Relaxed structures from a DFT study of Fe on Si's site in Si3N4 (P63/m)

They can include metastable forms and reference structures, such as a clean host or a free molecule. Learned potentials proposed many of the starting structures, and made any amorphous part.

A periodic cell (FeN192Si143, charge -2, net moment 4 μB), relaxed in r2SCAN:
336
Lattice="7.6054 -13.173 5.8123 -7.6054 -13.173 -5.8123 15.2108 0 -5.8123" pbc="T T T"
N 10.015 -8.564 -9.457
N 10.39 -17.57 -9.445
Si 7.818 -15.843 -9.445
N 6.231 -15.139 -9.445
N 2.394 -13.384 -9.445
N 10.007 -13.373 -9.443
Si 5.182 -12.021 -9.444
Si 9.817 -11.647 -9.441
N 6.584 -11.004 -9.446
Si 11.197 -17.08 -7.991
N 3.802 -15.377 -7.992
N 11.41 -15.365 -7.995
N 8.625 -15.336 -7.996
Si 5.391 -14.696 -7.993
Si 2.422 -14.335 -7.992
Si 10.031 -14.319 -7.987
N 5.203 -12.972 -7.992
N 8.976 -11.209 -7.99
Si 7.395 -10.502 -7.99
N 7.594 -8.785 -8.01
Si 9.192 -8.113 -7.989
N 11.415 -10.978 -6.574
Si 11.627 -9.242 -6.569
N 10.013 -8.566 -6.552
N 13.891 -6.75 -6.57
N 14.189 -24.177 -6.538
Si 11.62 -22.439 -6.537
N 10.047 -21.722 -6.536
N 13.795 -19.966 -6.538
N 6.282 -19.93 -6.507
Si 8.987 -18.603 -6.541
Si 6.031 -18.237 -6.533
Si 13.617 -18.24 -6.539
N 2.784 -17.582 -6.534
N 7.616 -17.55 -6.547
N 10.392 -17.582 -6.539
Si 0.208 -15.845 -6.537
Si 7.819 -15.842 -6.545
N 13.833 -15.17 -6.55
N -1.373 -15.134 -6.539
N 6.231 -15.139 -6.54
N -5.207 -13.375 -6.54
N 2.393 -13.382 -6.54
N 10.002 -13.381 -6.533
Si -2.425 -12.015 -6.539
Si 5.184 -12.018 -6.539
Si 12.796 -12.013 -6.532
Si 2.209 -11.657 -6.539
Si 9.828 -11.645 -6.526
N -1.019 -10.999 -6.539
N 3.799 -10.98 -6.54
N 6.58 -11.002 -6.543
N 14.212 -11.011 -6.544
Si 4.007 -9.262 -6.537
N 2.419 -8.562 -6.539
N 6.18 -6.791 -6.543
Si 8.983 -5.433 -6.545
Si 13.641 -5.057 -6.546
N 10.391 -4.412 -6.544
N 13.837 -1.964 -6.539
N 12.545 -8.728 -5.307
Si 14.996 -23.675 -5.085
N 7.605 -21.957 -5.081
N 15.2 -21.958 -5.093
N 12.426 -21.942 -5.082
Si 9.193 -21.28 -5.09
Si 6.216 -20.914 -5.088
Si 13.823 -20.917 -5.085
N 9.03 -19.553 -5.085
N 5.183 -17.782 -5.081
N 12.781 -17.794 -5.086
Si 3.597 -17.087 -5.085
Si 11.197 -17.084 -5.086
N -3.8 -15.362 -5.088
N 3.804 -15.368 -5.083
N 8.622 -15.368 -5.093
N 11.408 -15.373 -5.088
N 1.019 -15.346 -5.084
Si -2.209 -14.685 -5.086
Si 5.397 -14.691 -5.085
Si 13.005 -14.703 -5.092
Si -5.179 -14.319 -5.083
Si 2.423 -14.329 -5.085
Si 10.017 -14.336 -5.082
N -2.394 -12.963 -5.086
N 5.208 -12.967 -5.085
N 12.879 -12.995 -5.105
N 1.373 -11.206 -5.087
N 8.967 -11.223 -5.087
Si -0.213 -10.5 -5.085
Si 7.402 -10.498 -5.087
Si 14.99 -10.478 -5.081
N -0.005 -8.783 -5.089
N 4.804 -8.756 -5.087
N 7.579 -8.786 -5.122
N 15.253 -8.773 -5.079
Si 1.587 -8.109 -5.084
Si 9.192 -8.106 -5.069
Si 6.219 -7.747 -5.09
Si 13.849 -7.741 -5.111
N 8.982 -6.367 -5.106
N 12.795 -4.615 -5.09
Si 11.204 -3.927 -5.086
N 11.407 -2.203 -5.086
Si 12.997 -1.524 -5.085
N -3.805 -10.973 -3.652
Si -3.602 -9.252 -3.654
Si 9.815 -24.831 -3.634
N 6.589 -24.175 -3.631
N 11.406 -24.154 -3.63
Si 4.004 -22.427 -3.611
Si 11.613 -22.437 -3.631
N 2.413 -21.733 -3.621
N 10.029 -21.732 -3.633
N -1.417 -19.965 -3.631
N 6.204 -19.965 -3.622
N 13.794 -19.966 -3.634
Si 1.38 -18.605 -3.631
Si 8.988 -18.608 -3.634
Si 16.592 -18.609 -3.634
Si -1.594 -18.24 -3.632
Si 6.016 -18.247 -3.632
Si 13.618 -18.241 -3.633
N -0.002 -17.563 -3.627
N 2.785 -17.584 -3.631
N 7.606 -17.569 -3.632
N 10.389 -17.587 -3.632
N 15.212 -17.569 -3.639
N 17.996 -17.586 -3.634
Si 7.818 -15.853 -3.634
Si 15.417 -15.852 -3.633
Si 0.209 -15.847 -3.633
N 13.828 -15.171 -3.632
N -1.373 -15.141 -3.636
N 6.234 -15.142 -3.632
N 2.392 -13.379 -3.632
N 9.915 -13.431 -3.63
N 17.602 -13.379 -3.633
Si 12.797 -12.052 -3.633
Si -2.424 -12.012 -3.629
Si 5.189 -12.012 -3.633
Si 2.211 -11.652 -3.632
Si 9.832 -11.68 -3.632
Si 17.413 -11.649 -3.633
N 11.403 -11.172 -3.634
N -1.016 -10.999 -3.634
N 3.802 -10.978 -3.636
N 6.583 -10.992 -3.632
N 14.207 -11.013 -3.633
Si 4.007 -9.259 -3.633
Fe 11.732 -9.26 -3.634
N 2.419 -8.561 -3.632
N 9.925 -8.488 -3.632
N 17.673 -8.538 -3.633
N -1.398 -6.787 -3.644
N 6.185 -6.796 -3.633
N 13.837 -6.792 -3.632
Si 8.985 -5.452 -3.633
Si 1.386 -5.431 -3.631
Si 16.596 -5.426 -3.633
Si 6.017 -5.072 -3.633
Si 13.628 -5.086 -3.633
N 2.786 -4.406 -3.633
N 7.605 -4.392 -3.633
N 10.393 -4.424 -3.633
N 15.217 -4.383 -3.635
Si 7.814 -2.682 -3.632
N 6.232 -1.969 -3.629
N 8.978 -24.381 -2.179
Si 7.392 -23.674 -2.181
N -0.007 -21.957 -2.173
N 7.601 -21.958 -2.177
N 4.815 -21.93 -2.163
N 12.418 -21.936 -2.179
Si 1.583 -21.281 -2.179
Si 9.192 -21.282 -2.181
Si -1.385 -20.916 -2.178
Si 6.219 -20.916 -2.179
Si 13.824 -20.917 -2.179
N 1.406 -19.554 -2.177
N 9.018 -19.556 -2.178
N 16.613 -19.555 -2.188
N -2.43 -17.79 -2.179
N 5.179 -17.789 -2.178
N 12.78 -17.792 -2.182
Si 3.594 -17.085 -2.179
Si 11.197 -17.085 -2.18
Si 18.807 -17.087 -2.18
N 1.021 -15.351 -2.18
N 3.804 -15.368 -2.179
N 8.621 -15.377 -2.17
N 11.406 -15.374 -2.174
N 19.011 -15.368 -2.182
N 16.226 -15.349 -2.18
Si -2.209 -14.688 -2.181
Si 5.397 -14.691 -2.18
Si 13.003 -14.704 -2.173
Si 2.422 -14.327 -2.179
Si 10.013 -14.339 -2.181
Si 17.628 -14.328 -2.181
N -2.387 -12.967 -2.183
N 5.21 -12.968 -2.18
N 12.876 -12.996 -2.161
N 1.378 -11.2 -2.182
N 8.967 -11.222 -2.178
N 16.588 -11.2 -2.178
Si -0.212 -10.496 -2.176
Si 7.403 -10.496 -2.178
Si 14.99 -10.48 -2.183
N -0.002 -8.78 -2.184
N 4.812 -8.76 -2.183
N 15.254 -8.775 -2.185
N -2.798 -8.74 -2.241
Si 1.588 -8.105 -2.175
Si 9.194 -8.104 -2.195
Si 16.823 -8.101 -2.185
Si -1.389 -7.736 -2.178
Si 6.222 -7.747 -2.177
Si 13.849 -7.745 -2.156
N 1.428 -6.376 -2.18
N 8.981 -6.364 -2.158
N 16.646 -6.373 -2.182
N 5.179 -4.613 -2.18
N 12.792 -4.618 -2.176
Si 3.596 -3.908 -2.18
Si 11.203 -3.927 -2.18
N 3.805 -2.191 -2.18
N 8.623 -2.177 -2.179
Si 5.397 -1.514 -2.18
N 7.582 -8.784 -2.142
N 12.547 -8.736 -1.96
Si 2.208 -24.824 -0.727
N 3.798 -24.148 -0.726
Si 4.005 -22.431 -0.726
N 2.416 -21.734 -0.727
N 6.199 -19.965 -0.727
Si 1.382 -18.607 -0.726
Si 8.989 -18.608 -0.725
Si 6.013 -18.244 -0.726
Si 13.618 -18.24 -0.729
N 0.001 -17.569 -0.727
N 2.785 -17.585 -0.727
N 7.604 -17.572 -0.719
N 10.39 -17.588 -0.725
N 15.207 -17.563 -0.741
Si 0.209 -15.853 -0.729
Si 7.813 -15.856 -0.722
Si 15.418 -15.852 -0.726
N 13.831 -15.167 -0.716
N 6.229 -15.146 -0.725
N 2.391 -13.379 -0.727
N 9.997 -13.384 -0.731
N 17.604 -13.381 -0.725
Si 5.185 -12.016 -0.726
Si 12.794 -12.015 -0.734
Si 20.391 -12.021 -0.726
Si 17.415 -11.653 -0.73
Si 2.206 -11.65 -0.723
Si 9.826 -11.647 -0.738
N 3.802 -10.98 -0.728
N 6.583 -11.001 -0.723
N 11.413 -10.98 -0.692
N 14.212 -11.015 -0.721
N 19.012 -10.982 -0.724
Si 4.015 -9.263 -0.73
Si 11.628 -9.245 -0.697
N 10.017 -8.562 -0.714
N 2.439 -8.549 -0.729
N 6.181 -6.788 -0.723
Si 1.384 -5.426 -0.726
Si 8.98 -5.428 -0.721
Si 6.011 -5.066 -0.725
N 0.016 -4.366 -0.728
N 2.788 -4.4 -0.728
N 7.599 -4.382 -0.712
Si 0.217 -2.658 -0.725
N 1.369 -24.379 0.726
N 4.815 -21.927 0.711
Si 1.581 -21.283 0.725
Si 6.22 -20.914 0.726
N 1.407 -19.556 0.723
N 9.02 -19.555 0.728
N 5.179 -17.787 0.725
N 12.783 -17.791 0.727
Si 3.593 -17.086 0.727
Si 11.201 -17.083 0.726
N 1.016 -15.352 0.725
N 3.8 -15.369 0.726
N 11.408 -15.368 0.73
N 16.229 -15.352 0.727
N 8.624 -15.349 0.728
Si 5.392 -14.693 0.727
Si 13.001 -14.69 0.729
Si 2.417 -14.327 0.727
Si 10.028 -14.324 0.721
Si 17.632 -14.334 0.726
N 5.208 -12.97 0.727
N 12.821 -12.969 0.73
N 20.417 -12.971 0.727
N 1.377 -11.198 0.726
N 8.976 -11.21 0.725
N 16.589 -11.203 0.73
Si 7.396 -10.5 0.724
Si 14.999 -10.499 0.723
N 4.83 -8.772 0.723
N 7.6 -8.782 0.745
Si 1.612 -8.099 0.731
Si 9.197 -8.109 0.723
Si 6.225 -7.744 0.726
N 1.435 -6.37 0.726
N 9.005 -6.378 0.735
N 5.176 -4.611 0.729
Si 3.593 -3.905 0.727
N 1.02 -2.157 0.728
N 12.415 -8.746 0.788
Si 6.019 -18.241 2.178
N 7.611 -17.561 2.181
Si 7.818 -15.844 2.181
N 6.23 -15.142 2.18
N 10.001 -13.376 2.176
Si 5.182 -12.019 2.179
Si 12.785 -12.015 2.177
Si 9.815 -11.65 2.175
N 3.803 -10.981 2.18
N 6.585 -11.002 2.18
N 11.404 -10.975 2.2
Si 4.024 -9.266 2.178
N 5.185 -17.777 3.628
N 8.625 -15.334 3.631
Si 5.392 -14.693 3.632
Si 10.032 -14.321 3.629
N 5.209 -12.969 3.632
N 12.816 -12.964 3.634
N 8.974 -11.207 3.633
Si 7.391 -10.501 3.632
N 4.83 -8.774 3.636
